Computed values

| Crystal | Space group | System | experiment | Method | Calculated energy gap [eV] |
|---|---|---|---|---|---|
| Na2Te | Fm-3m | - | - | HSE06@PBE | 2.8 |
| hexagonal TaB2 | - | under +3.6% shear between [1-100] and [0001] | unstrained TaB2 (P6/mmm): band gap 0 eV (metallic, no gap) | DFT-r2SCAN | 0.0 |